Calculated properties

At the one-shot HSE06 on r2SCAN+rVV10 orbitals and geometries level, the 10-cation-layer free-standing (11-20) slab of hexagonal wurtzite AlN (P63mc) (ε∥ = -2% (biaxial), no surface passivation) (remark: not checked against measurements; the k-mesh can miss a band edge) shows an electron affinity (from the bulk band edge, mean of both faces) of 0.89 eV.

According to CCSD(T)//ωB97X-D3(BJ), the gas-phase dissociative ionization e⁻ + GaEtCl2 → GaCl2⁺ + C2H5 + 2 e⁻ (remark: not checked against measurements) has a thermochemical threshold energy at 0 K of 11.23 eV.